Calculated properties

Crystal & Method & B_0 [GPa] & observed \\
\hline
cubic sodium chlorate & vdW-DF3-opt2 & 31 & bulk modulus 25.6 GPa (single crystal, 298 K, from single-crystal elastic constants) \\